Simulation summary

diffusion of the pair of substitutional Cu and a vacancy on Ni sites along the Σ7 (321)[-111] symmetric tilt grain boundary in CsCl-type NiAl; GGA-PBEsol (remark: not checked against measurements); segregation energy relative to the same defect in bulk NiAl (negative = favourable) -0.33 eV
diffusion of the pair of substitutional P and a vacancy on Ni sites along the coincidence interface of NiAl(110) with Si-terminated 3C-SiC(111), coincidence-site match of 10:14 surface cells, θ = 10.9°, SiC strain 1.4%, -0.6%; RPBE (remark: the same calculation in r2SCAN missed its lab check; an idealized interface); segregation energy relative to the same defect in bulk NiAl (negative = favourable) -1.60 eV